Formula & Space group & System & Functional & Remark & Result \\
\hline
S substituting for Al at the coincidence interface of Al3Sc(111) with N-terminated wurtzite AlN(000-1) & - & substituting on the most open Al site, one solute atom per 1.16 nm², matched at 4:13 surface cells, rotated by 13.9°, AlN strained by 3.2% and 3.2% & DFT (r2SCAN) & not checked against measurements; an idealized interface, with no sites tried inside the AlN; the solute relaxes over 1 Å off that site & E_seg vs. substitutional solute in bulk Al3Sc (E_seg < 0: segregation favored) -2.05 eV \\
β-Si3N4(0001) at surface densities of 6.0 F nm⁻² and 6.0 NH nm⁻² & - & etch step (*N)2(*NH)SiF + CF4(g) → (*N)2SiF2 + *NH(CF3) (CF4 breaking the Si-N back bond (to *NH)), 1.50 nm² cell & HSE06-D3(BJ)//r2SCAN+rVV10 with a ωB97M-V cluster correction & not checked against measurements & initial-state adsorption energy Ead (negative for binding) -0.18 eV; product energy relative to the separated reactants 2.81 eV \\
isolated Rh adatom on Rh(111) with 0.25 ML of Si substituted into the surface layer & - & - & RPBE & not checked against measurements; may be too low, as the atom has already sunk at this saddle; the added element's arrangement is assumed & barrier for replacement of a surface-layer atom by the adatom (exchange process) 0.741 eV \\
monoclinic HfO2 & - & La-F pair (La_Hf–F_O), charge -1, spin 1/2, on the O site with 3 Hf at a mean 2.08 Å, about C1 symmetry, nucleus: Hf with 6 O at 2.07 to 2.28 Å and 1 F at 2.12 Å, with the most spin & DD-PBE0 on HSE06 geometries & this charge is never the stable one & integrated spin magnetization in the atom's Voronoi volume 0.291 electrons \\
clean β-Ga2O3(010) surface & - & reaction GaCl3(TMEDA)* + 3 H* (on O) → Ga vacancy holding 3 H + GaCl3(TMEDA)(g) (TMEDA = tetramethylethylenediamine) at a top Ga atom (originally bonded to 3 O), 1.37 nm² cell & ωB97M-V//r2SCAN+rVV10 & not checked against measurements; a state may be metastable; the surface is metastable, as it has a lower form & desorption energy of the etching product 3.71 eV \\
amorphous form of In2O3 & - & 12 O atoms (those within 4 Å of the defect) at an O vacancy (charge 0; the missing O was bonded to 3 In; nearest metals In at 1.9 Å, In at 2.0 Å, In at 2.3 Å, In at 2.5 Å and In at 3.4 Å) & DFT (r2SCAN) & not checked against measurements; a learned potential made the glass; it may ionize in a larger cell; includes a lasting rearrangement of the glass & initial-state contribution to the mean oxygen 1s binding-energy shift from the same atoms in the absence of the defect 0.24 eV \\
atomic H adsorbed on Si-terminated Mo3Si(110) precovered with 5.9 I per nm² & - & 1.35 nm² cell & rev-vdW-DF2 & - & net QTAIM charge on the adsorbate -0.36 e; work function shift upon adsorption 0.00 eV; harmonic ν_max of the adsorbate 1309 cm^-1 \\
α-Al2O3 & R-3c & Mg on Al's site next to interstitial H, net spin 2 μB at charge +2 and 1 μB at charge +1 & hybrid DFT (HSE06) & it has rearranged away from the named sites; one charge is never the lowest (negative U) & generalised configuration coordinate offset ΔQ between the +2 and +1 charge states 1.59 amu^½ Å; peak atomic displacement for the +2/+1 charge-state pair 0.16 Å \\
otherwise H-covered Si(110) & - & band of the Si-H stretch of SiH bonded to three Si (2 modes per cell) at the reacting site after the step SnH4(g) → SnH3* + H* (at two bonded surface atoms (bare Si and bare Si)), 1.3 nm² cell & r2SCAN+rVV10 & the product may have lower forms & average length of the bonds undergoing the stretching vibration 1.494 Å; k∥ (Cartesian, interatomic, along the bond) 15.9 eV/Å² \\
V atom occupying an Ta site in amorphous Ta4N & - & mean over sites & DFT (r2SCAN) & a learned potential made the glass & Bader charge on the V atom 0.56 e; Bader atomic volume of V 12.4 Å³; μ(V) 0.3 Bohr magnetons; NN distance around V 2.04 Å \\
SiO2 on the polar planes of SiC (4H polytype) & - & Si atom (bonded to 3 C at 1.87 to 2.01 Å; 1.8 Å from the defect's centre; 3.5 Å into the 4H-SiC from the interface at the Si face (0001) of 4H-SiC) at a C vacancy (charge 0; 3.8 Å into the 4H-SiC from the interface at the Si face (0001) of 4H-SiC) in a stack & PBEsol ΔSCF on HSE06 geometries & atoms' shifts narrowly missed their lab check; one small model of the interface; the frozen core made Si's shifts 12% too large in test molecules & Si 2p binding energy minus its average over interior sites of the 4H-SiC without the defect -0.08 eV; Si 2p binding energy shift due to initial-state effects, relative to the line averaged over the 4H-SiC interior before the defect is introduced 0.43 eV; core-hole relaxation contribution to the Si 2p chemical shift vs. the defect-free 4H-SiC interior average -0.51 eV \\
W(110) with 0.9×10¹⁴ I/cm² on its terrace & - & etch step *W + *I → WI(g) (the W is an adatom, and takes I from the terrace), 1.13 nm² cell & RPBE//r2SCAN+rVV10 & not checked against measurements & ΔE_rxn before desorption of the products 0.15 eV \\
gas-phase dissociative ionization e⁻ + Pt(CO)2(py) → Pt(CO)2 + pyridine⁺ + 2 e⁻ & - & py: pyridine & ωB97M-V//ωB97X-D3(BJ) & not checked against measurements & 0 K thermochemical limit for the reaction 9.69 eV \\
OH-terminated α-cristobalite SiO2(101) with 4.9 single Si-OH groups per nm² & - & band of the O-H stretch of weakly hydrogen-bonded OH bonded to Si (the higher in wavenumber of 2 such; 2 modes per cell) at the reacting site before the step O-H* + Hf(OEt)4 → O-Hf(OEt)3* + EtOH, 1.6 nm² cell & r2SCAN+rVV10 & not checked against measurements & IIR per cell (E ⊥ surface) 8.9 km/mol \\
Ru & P63/mmc & Si-Si pair (Si on Ru's site), 96-site supercell, 2.84 Å apart, on lattice sites 2.65 Å apart, sharing 4 host neighbours & PBEsol on rescaled r2SCAN geometries & the same calculation in r2SCAN missed its lab check on indium's pairs in Cu and Ag; the interaction reaches far, so further shells and periodic images may matter; may not be converged with the k-mesh & binding energy Eb (positive values indicate an attractive interaction) 0.014 eV \\
reaction SiH3N(CH3)2* → SiH2N(CH3)2* + H* on Si-terminated IrSi(011) (axes b < a < c) precovered with 3.8 PF3 per nm² & - & 1.57 nm² cell & RPBE//rev-vdW-DF2 & the layer rearranges into a higher form than its reference, and a lower one may exist; the reactant is unbound in this method, so this means little & transition-state energy relative to the adsorbed reactant 0.47 eV \\
pristine MgO(100) & - & C atom (bonded to 2 F and C, and to O of the surface) of intact adsorbed hexafluorobutadiene, coverage 0.71 per nm² & r2SCAN ΔSCF on r2SCAN+rVV10 geometries & not checked against measurements; at best metastable, as a reacted form is lower; less sure, as electrons probably drifted into a level that the hole pulls down & C 1s core-level shift with respect to C bound to 2 F and another C in gaseous C4F6 -0.82 eV; C 1s final-state shift vs. C with 2 F and one C as nearest neighbors in C4F6 vapor -0.79 eV \\
In3AlAs4 & P-43m & Li replacing Al, an ordered alloy & DD-RSH-CAM & a further charge may be stable & highest stable charge state 0.00 e; lowest stable charge state q -2 e \\
inward transport of nitrogen atoms at the (111)-oriented molybdenum surface & - & the most weakly bound atom of an adsorbed layer of 5.8 N atoms/nm² (3 per cell), with the others left on the surface, from its most stable site on the surface to that up to 2.15 Å deep & r2SCAN+rVV10 + harmonic transition-state theory on rescaled rev-vdW-DF2 geometries and vibrations & not checked against measurements & log10 of the rate coefficient in 1/s at 200 °C -17.0; log10 of the rate coefficient in 1/s at 300 °C -11.8; log10 of the rate coefficient in 1/s at 400 °C -8.2 \\
rock-salt MgO with 1 Ga and 1 Li on Mg sites in a 16-formula-unit supercell & - & lowest arrangement found, stress-free, space group I4/mmm & DD-PBE0 on r2SCAN+rVV10 geometries & not checked against measurements & computed Eg 7.78 eV \\
a-In–Ga–Zn–O with cation ratio In:Ga:Zn = 5:1:6 & - & In atom (with a share of the trapped electrons; neighbours O at 2.13, 2.24, 2.32 and 2.38 Å; nearest metal In at 2.84 Å; 3.28 Å from the defect) at interstitial H (charge -1; as a hydroxyl; nearest metals In at 2.7 Å, Zn at 2.7 Å, Ga at 2.8 Å, Zn at 2.8 Å and Zn at 3.3 Å) & LAK on r2SCAN geometries & such values missed their lab check, which had only other elements; a learned potential made the glass; it may ionize in a larger cell; metals trap two of the electrons, and in HSE06 such forms are almost never as stable as charge +1 & C_Q (e²qQ/h) of ¹¹⁵In -321 MHz; quadrupolar asymmetry parameter ηQ 0.42 \\
clean anatase TiO2(101) & - & reaction ZrCl4 → ZrCl3* + Cl* (dissociative adsorption), 1.16 nm² cell & transition-state theory on r2SCAN+rVV10 & this method missed its lab check on barriers; a higher saddle may lie on the way & base-10 logarithm of the forward reaction rate constant (s⁻¹) from the adsorbed complex at 100 °C 0.7; base-10 logarithm of the forward reaction rate constant (s⁻¹) from the adsorbed complex at 200 °C 3.5; base-10 logarithm of the forward reaction rate constant (s⁻¹) from the adsorbed complex at 300 °C 5.3; base-10 logarithm of the forward reaction rate constant (s⁻¹) from the adsorbed complex at 400 °C 6.6 \\
Pd2Si & P-62m & Sb replacing Pd, the lowest of the inequivalent sites, rich limits set by the pure elements or spontaneous vacancies, ignoring other compounds & RPBE on r2SCAN geometries & not checked against measurements & heat of solution of bulk antimony at the Pd-rich limit 1.73 eV; heat of solution of bulk antimony at the Si-rich limit 0.74 eV \\
amorphous form of InGaZnO4 & - & Zn atom (with a share of the trapped electrons; neighbours O at 1.94, 1.99 and 1.99 Å; nearest metal In at 2.58 Å; 2.2 Å from the defect) at an O vacancy with one H 2.7 Å away (charge -1; as H on metal; the missing O was bonded to 1 In and 3 Zn; the metals nearest to the vacant site are In at 1.4 Å, Zn at 2.2 Å, Zn at 2.4 Å, Zn at 3.0 Å and In at 3.2 Å) & DFT (r2SCAN) & such values missed their lab check; a learned potential made the glass; metals trap two of the electrons, and in HSE06 such forms are almost never as stable as charge +1; includes a lasting rearrangement of the glass & ⁶⁷Zn quadrupole coupling C_Q (eQV_zz/h) 10.9 MHz; quadrupolar asymmetry parameter ηQ 0.45 \\
Cu & Fm-3m & randomly placed Ru atoms on Cu sites, 5.8 per 100 lattice sites & DFT (PBEsol) & - & mass density 9.52 g/cm^3; volume change relative to the perfect crystal with the same number of lattice sites (uncertainty at least 0.5 percentage points) 1.7 % \\
zinc-blende InP & F-43m & In antisite on the P site, charge +2, spin 1, about C3v symmetry, nucleus: P with 4 In at 2.55 to 2.56 Å, 8.15 Å from the atom with the most spin, mean of 3 alike & hybrid DFT (HSE06) & the ground state is unsure; the isotropic part lacks core polarization & isotropic ³¹P hyperfine coupling constant 6.98 MHz; b(³¹P) (A∥ = a + 2b) 2.15 MHz \\
Sb-substituted InGaZnO4 (R3m, 11.1% of the Ga sublattice, 1.4×10²¹ cm⁻³) & - & crystal with Ga and Zn in separate layers, periodic array of neutral dopants, at the undoped r2SCAN lattice, site symmetry m, no spin-orbit coupling & TASK on r2SCAN geometries & not checked against measurements; another form is close in energy, and other methods may prefer it; one dopant per cell can't show mixed charge states & ratio of free-carrier concentration in the host bands to dopant concentration 0.00 \\
MoO2Cl2/fluorinated hexagonal La2O3(0001), 15.0 nm⁻² F & - & coverage 0.83 per nm², intact & HSE06-D3//r2SCAN+rVV10 & not checked against measurements; one of several forms of this termination; the surface is metastable, as it has a lower form & binding energy to the surface (negative if bound) -1.20 eV \\
Ge(111):F with one F per top Ge & - & etch step (*Ge)2GeF2 + Br2(g) → (*Ge)GeBrF2 + *GeBr (Br2 breaking the Ge-Ge back bond; once the site has reacted with 1 F2), 1.25 nm² cell & RPBE//r2SCAN+rVV10 & not checked against measurements; an adsorbed atom starts beneath the surface; other bonds change too & reaction energy ΔE = E(product) − E(separated reactants), most favorable site found -0.07 eV \\
GaN(10-10), with one F on each top Ga and one H on each top N & - & C atom (in C3H9Si; bonded to 3 H and Si; one of 3 alike) of reacted SiMe3Cl (split into C3H9FSi (with F from the slab, with no bond to the surface) and Cl (on Ga)), coverage 1.01 per nm² & r2SCAN ΔSCF on r2SCAN+rVV10 geometries & not checked against measurements; other products may be lower & ΔEB(C 1s) relative to C bound to one Si and 3 H in gaseous (CH3)3SiCl -0.26 eV; initial-state component of the C 1s core-level shift (CLS) with respect to C bonded to 3 H and Si in the free SiMe3Cl molecule 0.56 eV; ΔEFS, final-state part of the C 1s CLS referenced to C bound to 3 H and Si in gaseous (CH3)3SiCl -0.82 eV \\
HfZrO4 & Pc & N interstitial, net spin 0 μB at charge +3 and 1 μB at charge +2, in a metastable form at charge +2 & DFT (r2SCAN) & this method missed its lab check & (2+/3+) CTL above the VBM 0.70 eV; (2+/3+) CTL below the CBM 3.77 eV \\
4H-SiC & - & Cl-B pair (Cl_C–B_Si), 4H polytype, charge +1, spin 1/2, on the hexagonal site of C and the quasi-cubic site of Si, about C1 symmetry, nucleus: Si with 4 C at 1.89 to 1.91 Å and 1 Si at 2.64 Å, 2.64 Å from the atom with the most spin & hybrid DFT (HSE06) & - & integrated spin magnetization in the atom's Voronoi volume 0.056 electrons; site-projected net spin of p character (PAW sphere) 0.001 electrons; d contribution to the site's PAW-sphere spin magnetisation 0.015 electrons \\